Calculated properties

* pristine Pd(111), Cl atom (bonded to Hf, and to Pd of the surface; one of 3 alike) of intact adsorbed HfCl4, adsorbate coverage of 0.95 per nm²: r²SCAN ΔSCF on r²SCAN+rVV10 geometries (remark: its lab check passed, but had no case like this) Cl 2p3/2 BE (vs. EF, one-point calibration to experiment) 198.25 eV
* Ni2Si (Pnma), free-standing [010] NW (diameter 0.81 nm), Ni12Si6 per period, 18 atoms in total: PBEsol on rescaled r²SCAN geometries (remark: not checked against measurements; partly reconstructed from the ideal cut) energy per atom relative to the bulk crystal at 0 K 0.802 eV/atom, excess energy per unit nominal surface area at 0 K 2.46 J/m2
* amorphous multicomponent oxide with In, Ga and Zn cations in a mole ratio of 1:1:2, O atom (neighbours Zn at 1.83 Å (which has 3 O), Ga at 1.86 Å (4 O), Ga at 1.91 Å (4 O); 3.4 Å from the defect) at an O vacancy (charge +2; the missing O was bonded to 2 In and 2 Zn; nearest metals Zn at 1.8 Å, In at 2.3 Å, In at 2.3 Å, Zn at 2.8 Å and Ga at 3.3 Å), smeared by 1 eV, energy axis anchored to the peak position measured for ZnO: r²SCAN with a full core hole (remark: such values missed their lab check; a learned potential made the glass) O K-edge onset energy (σ = 0.25 Mb) 532.39 eV, intensity-weighted mean energy of the O K-edge absorption (528–548 eV) 538.99 eV, O K-edge XAS peak position (1st of 2 peaks) 537.0 eV, absorption peak position E_peak at the O K edge (peak 2 of 2) 538.9 eV
* m-HfO2, pair made of oxygen-site carbon and hafnium-site tin (C_O–Sn_Hf), charge -1, spin 1/2, on the O site with 4 Hf at a mean 2.20 Å, about C1 symmetry, nucleus: C with 1 Sn at 2.06 Å and 3 Hf at 2.24 to 2.31 Å, part of the defect and with the most spin: DD-PBE0 on HSE06 geometries (remark: this charge is never the stable one) A_iso(¹³C) 34.7 MHz, axial component b of the carbon-13 hyperfine tensor (A∥ = a + 2b) 61.5 MHz, N↑ − N↓ in the atom's Voronoi cell 0.726 electrons
* GaAs, gallium-site tungsten (W_Ga), net charge -1 e: DFT-r2SCAN (remark: such values missed their lab check, which had only other elements; one k-point can split like atoms by about 0.3 eV) Ga 2p binding-energy shift from the defect-free crystal in the initial-state approximation (average of 11 atoms 4.0 Å from the defect center) -0.33 eV
* InGaZnO4 with an amorphous structure, O atom (bonded to 1 In, 1 Ga and 1 Zn; 3.99 Å from the defect) at an O vacancy with one H 4.1 Å away (charge -1; as H on metal; the missing O was bonded to 2 Ga and 1 Zn; the metals nearest to the vacant site are In at 2.0 Å, In at 2.1 Å, In at 2.4 Å, Ga at 2.8 Å and Ga at 3.5 Å): LAK on r²SCAN geometries (remark: such values missed their lab check; a learned potential made the glass; it may ionize in a larger cell; metals trap two of the electrons, and in HSE06 such forms are almost never as stable as charge +1) ¹⁷O NMR quadrupolar coupling parameter C_Q 4.49 MHz
* clean rutile GeO2(110) surface, etch step *Ge + *OH + HCl(g) → *Ge-Cl + H2O(g) (HCl turning OH into H2O; once the site has reacted with 1 HCl), 1.07 nm² surface cell: r²SCAN+rVV10 (remark: sensitive to the slab's thickness) Ge-Cl distance at the transition state (a bond that the reaction forms) 2.47 Å, O-H distance at the transition state (a bond that the reaction forms) 1.33 Å, chlorine–hydrogen separation in the transition state for the bond that breaks 1.49 Å, O-Ge bond length at the saddle point, shorter of two broken bonds 2.05 Å, O···Ge distance in the TS, longer of the two bonds that break 2.06 Å, TS imaginary frequency (lower bound) 431 1/cm
* AlV2C (P6_3/mmc), nitrogen interstitial (N_i), at 1 bar N2, assuming no compound formation: DFT-r2SCAN (remark: not checked against measurements; beyond the dilute limit, so only a formal value) base-10 logarithm of the solid solubility of nitrogen at 100 °C in atoms per matrix atom 5.3, base-10 logarithm of the solid solubility of nitrogen at 400 °C in atoms per matrix atom 0.6, base-10 logarithm of the solid solubility of nitrogen at 800 °C in atoms per matrix atom -1.5
* borosilicate glass with 4 B per 15 Si and one extra La atom, in the +1 charge state, mean over the most stable site of each cell: DFT-r2SCAN (remark: this method missed its lab check; the glass is a bond-switching model) shortest La–X distance (X = any atom) 2.15 Å
* reaction RhCl(CO)* → RhCl* + CO* on Si-terminated MnP-type RhSi(011) (b < a < c) with 15.2 Si per nm² preadsorbed, surface cell area 1.58 nm²: harmonic transition-state theory on RPBE//rev-vdW-DF2 (remark: the surface itself rearranges; the barrier may be too high, as the path starts above the reactants' lowest state) log10 of the reverse rate constant in s⁻¹ at 300 °C, per site at unit coverages 11.1
* Al2Y (Fd-3m), interstitial O next to a vacancy of Y: RPBE + defect scattering theory (remark: not checked against measurements) dρ_0/dc (c → 0) 52.6 μΩ cm per at.%
* amorphous multicomponent oxide with In, Ga and Zn cations in a mole ratio of 2:3:1, O atom (neighbours Ga at 1.88 Å (which has 4 O), In at 2.13 Å (5 O), In at 2.17 Å (6 O); 2.78 Å from the defect) at an O vacancy (charge +2; the missing O was bonded to 2 In, 1 Ga and 1 Zn; nearest metals In at 2.0 Å, Zn at 2.0 Å, In at 2.4 Å, Ga at 2.6 Å and Ga at 3.6 Å), smeared by 1 eV, energy axis anchored to the peak position measured for ZnO: r²SCAN with a full core hole (remark: such values missed their lab check; a learned potential made the glass) O K-edge onset energy (σ = 0.25 Mb) 531.36 eV, intensity-weighted mean energy of the O K-edge absorption (528–548 eV) 538.42 eV, O K-edge XAS peak position (1st of 4 peaks) 532.9 eV, absorption peak position E_peak at the O K edge (peak 2 of 4) 535.0 eV, energy of the 3rd of 4 peaks in the O K-edge XAS spectrum 538.0 eV, E_peak (O K-edge XAS, peak 4 of 4) 545.2 eV
* HfN (Fm-3m), Cu randomly substituted for Hf, defect-to-lattice-site ratio 12.0:100, corresponding to 24% of the hafnium positions: DFT-PBEsol (remark: the lattice partly rebuilt itself on relaxing; not fully relaxed) ρ 11.9 g/cc, volumetric strain with respect to the ideal crystal with an equal number of sites (error bar of at least 0.5 percentage points) 1.2 %
* beta-Ga2O3 (C2/m), gallium-site iridium (Ir_Ga), 6-coordinate Ga site, mean Ga–O bond length 2.00 Å, spin-only moments 1 μB (charge +1) and 0 μB (charge 0): DD-r²SCAN (+1/0) thermodynamic transition level above the valence band edge 2.94 eV, (+1/0) thermodynamic transition level below the conduction band edge 2.60 eV; vs measured: Ga2O3 (C2/m): defect level below the conduction band = 2.25 eV (single crystal, for Ir, deep donor, Ir3+/Ir4+, Ga(II) site, optical threshold, photoinduced IR absorption)
* the gas-phase ion-pair formation e⁻ + Nb(SH)5 → Nb(SH)4⁺ + SH⁻ + e⁻: CCSD(T)//ωB97X-D3(BJ) (remark: not checked against measurements) thermochemical threshold Eth(0 K) 7.10 eV
* tetragonal P42/nmc HfO2 containing 6.25 La atoms per 100 cation sites and 1.56 compensating vacancies per 100 O sites (dopants successively filling adjacent cation sheets normal to the polar phase's [010] direction), variable-cell relaxation to zero stress, Hf30La2O63 supercell: HSE06 on r²SCAN+rVV10 geometries (remark: the same calculation in r2SCAN+rVV10 missed its lab check; the tetragonal cell is distorted, and is tetragonal only on average) ΔE vs. Pca2_1 27.0 meV per formula unit
* selenium-doped In2O3 (Ia-3) with [Se_In] = 1.9×10²¹ cm⁻³ (6.25% of that sublattice), neutral impurity under periodic boundary conditions, site surrounded by 6 O, site-symmetry group 1, cell held at the undoped r2SCAN lattice, without spin-orbit coupling: DFT-r2SCAN (remark: the same calculation in HSE06 missed its lab check; another form is close in energy, and other methods may prefer it) EF relative to the VB edge 3.333 eV, blue shift of the absorption edge 1.711 eV, electron effective mass from the plasma frequency 0.524 mₑ, bare free-carrier plasmon energy 2.24 eV
* reaction of NbCl4I with HI to form NbCl3I2 and HCl in the gas phase: ωB97M-V//ωB97X-D3(BJ) (remark: this method missed its lab check on activation energies) ΔH‡ (298 K, singlet path, vs. separated reactants) 32.9 kJ/mol
* bare GaP(110), etch step (*P)2(*PF)GaF → the surface without it + GaF(g) (GaF leaving; once the site has reacted with 1 F2), 1.25 nm² cell: rev-vdW-DF2//r²SCAN+rVV10 (remark: not checked against measurements) ΔEr for forming the separated products 2.31 eV, reaction energy of the product desorption step 0.85 eV
* Mn_Mo–H_ad complex in free-standing monolayer 2H-MoTe2: r²SCAN+rVV10 (remark: the same atoms are lower as another defect; a lower bound, as the guest's own compounds aren't counted; not checked against measurements) E_f^0 under Mo-rich growth, Mn from α-Mn, H from gas-phase H2 1.55 eV, E_f^0 under Te-rich growth, Mn from α-Mn, H from gas-phase H2 0.89 eV
* Ir(hfac)(CO)2* → Ir(hfac)(CO)* + CO* on Ir(211) with 5.5 H atoms nm⁻² preadsorbed, 1.82 nm² cell, hfac: hexafluoroacetylacetonate: r²SCAN+rVV10//rev-vdW-DF2 (remark: the same calculation in rev-vdW-DF2 missed its lab check on clean surfaces' barriers) Ea from the adsorbed reactant 0.03 eV, energy of the activated complex relative to the reactant in the gas phase -3.69 eV, TS energy shift, covered minus clean surface, gas-referenced 1.31 eV
* bare Co(0001), ordered monolayer of the sulfonic acid C6H6O3S (R-SO3H → RSO3* + ½ H2, R = phenyl), 4.76 molecules per nm², 2 per cell: rev-vdW-DF2 (remark: not checked against measurements; uncertain by about 0.2 μB) adsorption-induced change in the spin magnetic moment of the ferromagnetic slab -0.1 μB per molecule
* α-Al2O3, aluminum-site mercury (Hg_Al), total magnetic moment 1 μB for q = +2 and 2 μB for q = +1: HISS (remark: such values missed their lab check) relaxation energy in charge state +2, from the equilibrium geometry of charge state +1 1.07 eV, HR factor, q = +2, starting at the q = +1 geometry 17, effective harmonic phonon energy of the q = +2 potential energy curve in the +2/+1 configuration coordinate diagram 49 meV, relaxation energy in charge state +1, from the equilibrium geometry of charge state +2 1.32 eV, HR factor, q = +1, starting at the q = +2 geometry 22, effective harmonic phonon energy of the q = +1 potential energy curve in the +2/+1 configuration coordinate diagram 49 meV
* a-InGaO (In:Ga = 1:1), O atom (neighbours Ga at 1.92 Å (which has 5 O), Ga at 1.99 Å (6 O), Ga at 2.11 Å (5 O), In at 2.30 Å (4 O); 3.49 Å from the defect) at an O vacancy holding one H (charge 0; as H on metal; the missing O was bonded to 1 In and 2 Ga; nearest metals Ga at 2.0 Å, Ga at 2.3 Å, In at 2.4 Å, In at 2.7 Å and In at 3.5 Å): DFT-r2SCAN (remark: a learned potential made the glass; this form is never the stable one in HSE06) local s spin magnetization inside the PAW sphere 0.005 electrons, atomic p spin population (PAW sphere) 0.065 electrons